Computed values

Co substituting for Ru at the Σ3 (112)[1-10] symmetric tilt grain boundary in CsCl-type RuAl, substituting on the most open Ru site, one solute atom per 0.87 nm²; r²SCAN (remark: not checked against measurements; the host has moments that may be an artifact); segregation energy from a substitutional site in bulk RuAl (negative if bound) 0.07 eV